Computed values

Q: What does HSE06 on r2SCAN geometries give for an O vacancy holding one H (charge 0; as H on metal; the missing O was bonded to 2 Ga and 1 Zn; nearest metals Zn at 1.6 Å, Ga at 1.9 Å, Ga at 2.7 Å, Zn at 2.8 Å and Zn at 3.6 Å) in amorphous InGaZnO4 with a low mass density of 5.24 g cm⁻³ (remark: not checked against measurements; a learned potential made the glass; this form is never the stable one in HSE06)?
A: The standard deviation σ of the entire In, Ga and H hyperfine pattern in ESR is 106.8 mT, the RMS field spread σB of the whole In, Ga and H EPR hyperfine pattern about its center of gravity (largest single-nucleus contribution excluded) is 5.0 mT and the normalized participation ratio of the spin density (~170-atom cell) is 0.027.